DFT results

Hg3Se2Cl2 (space group I213)
functional: r2SCAN+rVV10
m*_DOS (electrons): 0.31 m_e
effective density of states in the conduction band at 300 K: 4.3e+18 per cm³
splitting between the lowest and second-lowest conduction bands: 0.59 eV
mh*: 2.0 m_e
hole DOS mass mdh: 8.5 m_e
effective density of states in the valence band at 300 K: 6.2e+20 per cm³

BiTbRb2Se4 (space group P2/m)
functional: r2SCAN+rVV10
m*_DOS (electrons): 0.49 m_e
effective density of states in the conduction band at 300 K: 8.6e+18 per cm³
splitting between the lowest and second-lowest conduction bands: 0.59 eV
mh*: 0.86 m_e
hole DOS mass mdh: 1.6 m_e
effective density of states in the valence band at 300 K: 5.3e+19 per cm³

PdK2RbF5 (space group P4/mbm)
functional: DFT-r2SCAN
m*_DOS (electrons): 31 m_e
effective density of states in the conduction band at 300 K: 4.3e+21 per cm³
splitting between the lowest and second-lowest conduction bands: 0.00 eV
mh*: 26 m_e
hole DOS mass mdh: 29 m_e
effective density of states in the valence band at 300 K: 4e+21 per cm³

RuNpBa2O6 (space group Fm-3m)
functional: DFT-r2SCAN
m*_DOS (electrons): 7.5 m_e
effective density of states in the conduction band at 300 K: 5.2e+20 per cm³
spacing of the two lowest conduction bands in the spin channel of the CBM: 0.00 eV
energy distance to the bottom of the conduction band of opposite spin: 0.64 eV
mh*: 0.47 m_e
hole DOS mass mdh: 2.6 m_e

LiK2AsBr6 (space group R-3)
functional: r2SCAN+rVV10
m*_DOS (electrons): 1.7 m_e
effective density of states in the conduction band at 300 K: 5.5e+19 per cm³
splitting between the lowest and second-lowest conduction bands: 0.59 eV
mh*: 1.9 m_e
hole DOS mass mdh: 4.9 m_e
effective density of states in the valence band at 300 K: 2.7e+20 per cm³

LaNa2AtO6 (space group R-3)
functional: DFT-r2SCAN
m*_DOS (electrons): 1.7 m_e
effective density of states in the conduction band at 300 K: 5.7e+19 per cm³
splitting between the lowest and second-lowest conduction bands: 4.07 eV
mh*: 3.1 m_e
hole DOS mass mdh: 7.1 m_e
effective density of states in the valence band at 300 K: 4.8e+20 per cm³

NaZnF4 (space group P21/c)
functional: DFT-r2SCAN
m*_DOS (electrons): 8.8 m_e
effective density of states in the conduction band at 300 K: 6.6e+20 per cm³
spacing of the two lowest conduction bands in the spin channel of the CBM: 0.00 eV
mh*: 6.9 m_e
hole DOS mass mdh: 11 m_e
effective density of states in the valence band at 300 K: 9.2e+20 per cm³

Ag3Y2HoS6 (space group C2/m)
functional: r2SCAN+rVV10
m*_DOS (electrons): 2.9 m_e
effective density of states in the conduction band at 300 K: 1.2e+20 per cm³
splitting between the lowest and second-lowest conduction bands: 0.05 eV
mh*: 0.65 m_e
hole DOS mass mdh: 4.4 m_e
effective density of states in the valence band at 300 K: 2.3e+20 per cm³